Formula & Space group & System & Functional & Remark & Result \\
\hline
bare Cu(111) slab & - & MoO2Cl2 adsorbed on a full inhibitor layer of butanethiol (bound by BuSH → C4H9S* + ½ H2; 6.1 per nm²), less one molecule per cell,, 1.48 nm² supercell & optB88-vdW//r2SCAN+rVV10 & not checked against measurements; the inhibitors move aside, over an unknown barrier & molecular adsorption energy (negative if bound) -0.95 eV \\
single Cl_Si defect 0.4 Å beneath the Si-terminated TaSi2(10-12) surface & - & structural relaxation displaces chlorine from the site & RPBE on rescaled rev-vdW-DF2 geometries & the same calculation in rev-vdW-DF2 missed its lab check on pure metals & reaction energy for substituting Cl for Si, consuming HCl(g) and yielding ½ H2(g) and Si(s) -0.61 eV; segregation energy relative to the equivalent site 4.2 Å below the surface (negative if this site is favored) -4.53 eV \\
wurtzite InN & P63mc & H on N's site, with the pure elements as reservoirs & rev-vdW-DF2 with HSE06 band edges & an unsure finite-size correction; not checked against measurements & defect formation energy with EF halfway between the VBM and CBM -0.09 eV; most stable charge state with the Fermi level at midgap 2 e \\
aqueous cleavage of the Hf-O bond of Hf(OH)3-OZr(OH)3 (a cluster model of doped or mixed HfO2) by HF & - & 3 additional explicit waters, etchant concentration 1 mol/L, via initial coordination of the entering group to the metal & LC-ωPBE-D3(BJ)/SMD//B3LYP-D4 & this method missed its lab check; the change with temperature is unreliable; the metal has fewer neighbors than in many solids, so may react far more easily than its film; the metal may hold too few waters; ωB97M-V's barriers on metals are below measured ones; forms with a further bridge, which can be much lower, were left out & log10 of the reaction rate per bond in 1/s from the Eyring equation at 80 °C with 1 M etchant 1.6 \\
O vacancy with added N near the amorphous HfO2/amorphous InGa3Zn2O8 interface & - & d_int = 1.0 Å (in a-HfO2, from interface #1) & HISS & one site in one model; not checked against measurements & Eb(N) at constant q = 0 (vs. free N atom, Eb > 0 means bound) 6.05 eV \\
electron-impact fragmentation of SiCl3I gas into the cation SiCl3⁺ and the atomic anion I⁻ & - & - & CCSD(T)//ωB97X-D3(BJ) & not checked against measurements & thermochemical threshold at 0 K 7.95 eV \\
amorphous In-Ga-Zn oxide (In:Ga:Zn = 3:1:2) & - & In atom (bonded to 5 O; 3.94 Å from the defect) at interstitial H (charge -1; as H on metal; nearest metals In at 1.8 Å, In at 2.1 Å, Zn at 2.6 Å, Ga at 3.1 Å and In at 3.2 Å) & r2SCAN & not checked against measurements; a learned potential made the glass; usually not the lowest form at this charge; without the cell's charged background, about 0.2 eV higher per unit of positive charge; with the core hole its sign may differ & initial-state In 1s binding energy relative to the average for indium in the defect-free film 0.40 eV; initial-state In 1s core-level binding energy shift relative to the same atom in the defect-free structure 0.00 eV \\
Ni atom adsorbed on the Si-terminated NiSi2(111) surface & - & - & r2SCAN+rVV10//rev-vdW-DF2 & the same calculation in rev-vdW-DF2 missed its lab check & formation energy relative to the Ni bulk phase -0.28 eV \\